Calculated properties

## O substituting for N at the Σ7 (21-30) twin boundary in WC-type TaN, areal solute density 1/0.90 nm⁻²
DFT-PBEsol results
remark: not checked against measurements; the cut leaves faces that lie above the crystal's plain ones
Δ(2γ_int) per solute atom in the Rice-Wang model, solute at its most stable site on either fracture surface (negative = embrittling): -0.87 eV

## In substituting for Cu at the (112)[1-10] symmetric tilt grain boundary in θ-CuAl2, one solute atom per 0.83 nm²
DFT (r2SCAN) results
remark: not checked against measurements; a lower, rearranged form isn't counted; the fracture surfaces are metastable
Δ(2γ_int) per solute atom in the Rice-Wang model, solute at its most stable site on either fracture surface (negative = embrittling): -1.73 eV
change in work of separation per area, solute in the most favourable surface site on either side of the fracture: -0.33 J/m2
FS segregation energy of the solute from a substitutional site in bulk CuAl$_{2}$, minimum-energy site on either fracture surface (negative = bound): -2.29 eV

## In at the coincidence interface of Mo(110) with N-terminated TiN(111), one solute atom per 0.98 nm², matched at 14:13 surface cells, rotated by 0.8°, TiN strained by 0.2% and -2.7%
DFT (r2SCAN) results
remark: this method missed its lab check; an idealized interface, with no sites tried inside the TiN; the fracture surfaces are metastable
Rice-Wang ΔW$_{sep}$ per solute, solute retained on the cleaved TiN surface (< 0 embrittling): -2.10 eV
ΔW$_{sep}$ (solute on the TiN fracture surface): -0.34 J/m2

## substitutional Mg on the Al sublattice at the L12 Al$_{3}$Sc Σ11[1$\bar{1}$0](113) STGB, areal solute density 1/1.11 nm⁻²
DFT-PBEsol results
remark: not checked against measurements
Δ(2γ_int) per solute atom in the Rice-Wang model, solute at its most stable site on either fracture surface (negative = embrittling): -0.52 eV